First-principles data

Ba2CdReO6 (Fm-3m)
functional: MACE-MPA-0 (machine-learned potential)
shear modulus (Hill average): 48.47 GPa
Young's modulus (Hill average): 127.2 GPa
elastic constant C11: 185.3 GPa
elastic constant C12: 76.71 GPa
elastic constant C44: 44.93 GPa
Poisson's ratio (Hill average): 0.312

Li2CaAsP (Cm)
functional: PET-OMat-S (machine-learned potential)
shear modulus (Hill average): 29.56 GPa
Young's modulus (Hill average): 73.40 GPa
highest zone-centre vibration of the computed cell: 431.2 cm⁻¹
energy relative to the I4mm order: -4.528 meV/atom
Poisson's ratio (Hill average): 0.242
longitudinal speed of sound in a polycrystal: 5.448 km/s

Mg3CdN2O (P4/mmm)
functional: CHGNet 0.3.0 (machine-learned potential)
shear modulus (Hill average): 35.85 GPa
Young's modulus (Hill average): 96.79 GPa
elastic constant C11: 187.5 GPa
elastic constant C12: 45.94 GPa
elastic constant C13: 70.50 GPa
elastic constant C33: 228.8 GPa

Ti4SnN2 (Cmcm)
functional: PET-OMAD-S (machine-learned potential)
shear modulus (Hill average): 91.87 GPa
Young's modulus (Hill average): 234.3 GPa
Poisson's ratio (Hill average): 0.275
longitudinal speed of sound in a polycrystal: 6.918 km/s
transverse speed of sound in a polycrystal: 3.853 km/s
elastic Debye temperature: 543.8 K

RbLiGeF6 (P312)
functional: PET-MAD-S 1.6 (machine-learned potential)
shear modulus (Hill average): 15.17 GPa
Young's modulus (Hill average): 39.17 GPa
elastic constant C11: 53.34 GPa
elastic constant C12: 20.59 GPa
elastic constant C13: 19.45 GPa
elastic constant C33: 55.72 GPa

Ba4AlInSn2P2 (Pm)
functional: PET-OMAD-S (machine-learned potential)
shear modulus (Hill average): 13.83 GPa
Young's modulus (Hill average): 34.49 GPa
Poisson's ratio (Hill average): 0.247
longitudinal speed of sound in a polycrystal: 2.938 km/s
transverse speed of sound in a polycrystal: 1.703 km/s
elastic Debye temperature: 172.9 K

Ta3Fe5 (R32)
functional: MACE-MPA-0 (machine-learned potential)
shear modulus (Hill average): 73.61 GPa
Young's modulus (Hill average): 194.5 GPa
elastic constant C11: 272.8 GPa
elastic constant C12: 124.9 GPa
elastic constant C13: 138.6 GPa
elastic constant C33: 282.2 GPa

Zr2I5Br (Amm2)
functional: rVV10
shear modulus (Hill average): 10.61 GPa
Young's modulus (Hill average): 26.27 GPa
Poisson's ratio (Hill average): 0.239

SrSe2 (C2/c), at the lattice parameters of CaSe2
functional: GGA-PBEsol
shear modulus (Hill average): 18.18 GPa
Young's modulus (Hill average): 50.08 GPa
Poisson's ratio (Hill average): 0.378
longitudinal speed of sound in a polycrystal: 4.112 km/s
transverse speed of sound in a polycrystal: 1.823 km/s

UPt4Cu (F-43m)
functional: PET-OMat-S (machine-learned potential)
shear modulus (Hill average): 86.92 GPa
Young's modulus (Hill average): 225.2 GPa
elastic constant C11: 267.5 GPa
elastic constant C12: 141.8 GPa
elastic constant C44: 108.0 GPa
Poisson's ratio (Hill average): 0.296

NiTe2 (Pa-3), at the lattice parameters of PdTe2
functional: r²SCAN
shear modulus (Hill average): 16.50 GPa
Young's modulus (Hill average): 42.86 GPa
elastic constant C11: 47.93 GPa
elastic constant C12: 29.36 GPa
elastic constant C44: 24.23 GPa
Poisson's ratio (Hill average): 0.299

Pb2SnCdTe4 (C2/m)
functional: SevenNet-l3i5 (machine-learned potential)
shear modulus (Hill average): 18.04 GPa
Young's modulus (Hill average): 46.96 GPa
Poisson's ratio (Hill average): 0.302
longitudinal speed of sound in a polycrystal: 2.956 km/s
transverse speed of sound in a polycrystal: 1.575 km/s
elastic Debye temperature: 163.3 K

Sb2Ga2S5Se (C2)
functional: r²SCAN
shear modulus (Hill average): 11.40 GPa
Young's modulus (Hill average): 29.31 GPa
Poisson's ratio (Hill average): 0.285
longitudinal speed of sound in a polycrystal: 3.087 km/s

CaBr2 (Pnma)
functional: HSE
shear modulus (Hill average): 6.77 GPa
Young's modulus (Hill average): 16.95 GPa
Poisson's ratio (Hill average): 0.252
longitudinal speed of sound in a polycrystal: 2.546 km/s
transverse speed of sound in a polycrystal: 1.466 km/s
elastic Debye temperature: 148.0 K

YTi2Ru3 (P4/mmm)
functional: MACE-MPA-0 (machine-learned potential)
shear modulus (Hill average): 67.48 GPa
Young's modulus (Hill average): 178.1 GPa
elastic constant C11: 338.9 GPa
elastic constant C12: 67.08 GPa
elastic constant C13: 96.37 GPa
elastic constant C33: 281.6 GPa

Sr2CuH6 (P-3m1)
functional: SevenNet-0 (machine-learned potential)
shear modulus (Hill average): 20.81 GPa
Young's modulus (Hill average): 54.86 GPa
elastic constant C11: 101.8 GPa
elastic constant C12: 44.60 GPa
elastic constant C13: 26.70 GPa
elastic constant C33: 67.82 GPa